{"compound": "O8P2SrTi", "space_group": "C2/m, #12", "method": "HSE06", "calculated E_gap [eV]": 4.3, "expt.": "O8P2SrTi (phase not stated): optical gap = 3.6 eV (UV absorption edge, UV-Vis absorption)"}